SiO2(101) (α-cristobalite, single SiOH: 4.9 nm⁻²), C atom (in C10H10LaO3; bonded to H and 2 C; C-C 1.38 to 1.49 Å) of the adsorbed product of the step O-La(C5H5)2* + O3 → O-La(C5H5)(C5H5O3)* (earlier: LaCp3 binds at O-H and loses Cp as CpH), coverage 0.61 per nm² | HSE06 ΔSCF on r²SCAN+rVV10 geometries (remark: its lab check passed, but had no case like this; the product may have lower forms; less sure, as electrons probably drifted into a level that the hole pulls down) | C 1s binding energy (referenced to the vacuum level of the adsorbate-free surface, calibrated to one measured line): 288.64 eV
ZrO2(-111) (monoclinic, hydroxylated, 2.3 terminal OH + 2.3 bridging OH + 2.3 H2O per nm²), C atom (in C9H24HfN3; bonded to 3 H and C; one of 3 alike) of the adsorbed product of the step O-H* + Hf(NEtMe)4 → O-Hf(NEtMe)3* + HNEtMe, coverage 0.75 per nm² | HSE06 ΔSCF on r²SCAN+rVV10 geometries (remark: its lab check passed, but had no case like this; the product may have lower forms) | C 1s binding energy (referenced to the vacuum level of the adsorbate-free surface, calibrated to one measured line): 289.52 eV
hydroxylated α-Al2O3(0001) surface with 15.3 bridging OH groups per nm², C atom (in a molecule with no bond to the surface; bonded to 3 H and C; one of 6 alike) of intact adsorbed SiH2(NHtBu)2, coverage 0.73 per nm² | PBEsol ΔSCF on r²SCAN+rVV10 geometries (remark: its lab check passed, but had no case like this) | C 1s binding energy (referenced to the vacuum level of the adsorbate-free surface, calibrated to one measured line): 289.41 eV
NH2/H-terminated Si(100)-(2×1) (one of each per dimer, all NH2 on the same side of the dimer row), C atom (in CH2O2; bonded to H and 2 O, and to Si of the surface) of reacted HCOOH (inserted into a surface Si-Si bond), coverage 0.85 per nm² | HSE06 ΔSCF on r²SCAN+rVV10 geometries (remark: other products may be lower) | C 1s binding energy (referenced to the vacuum level of the adsorbate-free surface, calibrated to one measured line): 291.41 eV
pristine Cu(100), C atom (bonded to 3 H and Si; one of 2 alike) of intact adsorbed SiMe2(NMe2)2, coverage 0.99 per nm² | PBEsol ΔSCF on r²SCAN+rVV10 geometries (remark: its lab check passed, but had no case like this; the hole is probably overscreened in this small cell) | C 1s binding energy (referenced to the Fermi level, calibrated to one measured line): 284.78 eV
bare Ru(0001), C atom (bonded to 3 H and C, and to Ru of the surface) of intact adsorbed Mo(NtBu)2(NMe2)2, coverage 0.63 per nm² | RPBE ΔSCF on r²SCAN+rVV10 geometries (remark: its lab check passed, but had no case like this; partly dissociated, with a bond stretched by over 18%) | C 1s binding energy (referenced to the Fermi level, calibrated to one measured line): 284.32 eV